With r2SCAN+rVV10, we obtain for the reaction SnH2* → SnH* + H* (decomposition of an adsorbed fragment; the group's H moves to a surface Ge atom that is two bonds from its site) bridging the two atoms of one dimer (Ge and Ge) on clean Ge(001)-(2×1) apart from the reaction site (in-plane supercell area 2.56 nm²) a length of the new H-Ge bond in the product of 1.54 Å.